Simulation summary

Substitutional iron on the aluminum site in w-aluminium nitride (charge 0, spin 5/2, about C3v symmetry, nucleus: Al with 4 N at 1.88 to 1.90 Å, 3.12 Å from the atom with the most spin, mean of 9 alike) was studied in r2SCAN on HSE06 geometries (remark: the isotropic part lacks core polarization), where its isotropic ²⁷Al HFCC equals 3.09 MHz and its b(²⁷Al) = (A_∥ − A_iso)/2 equals 0.71 MHz.